Calculated properties

BaSrO<sub>2</sub> in P4/mmm
functional: revPBE
ΔH<sub>f</sub>: -2.61 eV/atom

ScTaC<sub>2</sub> in R-3m
functional: GGA-PBE
density of states N(E) averaged over approximately E<sub>F</sub> ± 0.4 eV: 0.154 states/eV per atom

Cs<sub>2</sub>LiInBr<sub>6</sub> in Fm-3m, neutral native indium interstitial, 30-site supercell
functional: GGA-PBE
remark: doubtful: the moment doesn't fit the electron count, so bands are partly filled on this k-mesh
calculated maximum bandgap in the neighbourhood of the Fermi energy: 1.013 eV
calculated E<sub>LUMO</sub> − E<sub>HOMO</sub>: 0.000 eV

Ge4Te3Se in R3m
functional: optB88-vdW
Θ<sub>D</sub> (elastic): 218.2 K

Ba<sub>2</sub>Zr<sub>7</sub>O<sub>16</sub> in R-3, hafnium on the zirconium site (6-fold site), 1 out of 7
functional: SevenNet-l3i5 (machine-learned potential)
substitution energy: -0.69 eV

PbSnSSe in R3m, (11-20) surface, 4.3 Å film
functional: GGA-PBEsol
calculated band-gap energy: 1.33 eV

iron(II) fluoride (FeF<sub>2</sub>) in P4<sub>2</sub>/mnm, (0 0 1) surface, 7.1-Å-thick slab
functional: GGA-PBE
remark: not the ground state
IP: 4.20 eV

Mo<sub>4</sub>S<sub>2</sub>Se<sub>3</sub>Te<sub>3</sub> in Pm
functional: GGA-PBE
remark: doubtful: it includes the strain energy of another functional's geometry
ΔH<sub>f</sub>: -0.43 eV/atom

Sc<sub>3</sub>In<sub>2</sub>N<sub>5</sub> (0 1 0) surface in Immm, 9.1-Å-thick slab
functional: rev-vdW-DF2
remark: doubtful: it includes the strain energy of another functional's geometry
E<sub>surf</sub>: 1.21 J m-2

low cristobalite (silica), boron on the silicon site, 1 out of 8
functional: GGA-PBEsol
remark: doubtful: it includes the strain energy of another functional's geometry
substitution energy: 3.61 eV

Mg3Ag2Te4 in P-43m, Bi substituting for Te, 1 in 16
functional: GGA-PBEsol
lattice parameter a: 6.482 Å
avg. dopant–NN distance (5 neighbors): 2.861 Å
lattice volume change on a per-atom basis: 0.142 %

MgLaGa in P-62m
functional: PET-OMat-S (machine-learned potential)
B<sub>0</sub>: 48 GPa